DFT results

antipolar orthorhombic (Pbca) Hf0.5Zr0.5O2 with Ba on 3.12% of the cation sites and compensating vacancies on 1.56% of the O sites, clamped to the polar phase's (111) plane at -2% biaxial strain, in its own lowest orientation, one quasi-random Zr16Hf15BaO63 cell / r2SCAN (remark: not checked against measurements) / shortest lattice parameter of the pseudocubic cell 5.003 angstrom / median of the three pseudocubic lattice parameters 5.083 angstrom / long-axis lattice parameter of the pseudocubic cell 5.236 angstrom